First-principles data

r2SCAN predicts that Ag2SnAsSe2S2 [P1] (1 + 1 superlattice) has an average distance d_avg from S to the 6 nearest atoms of 2.781 angstrom.

r2SCAN gives In₄HgSeS₂ [P2/m, monoclinic] an average distance d_avg from S to the 6 nearest atoms of 2.859 angstrom.